Si4C3Ge (#115), neutral carbon on the silicon site (C_Si) (next to 2 C), 32-atom cell, μ_i = μ_i(pure element); GGA-PBEsol (remark: doubtful); formation energy E_f 1.8 eV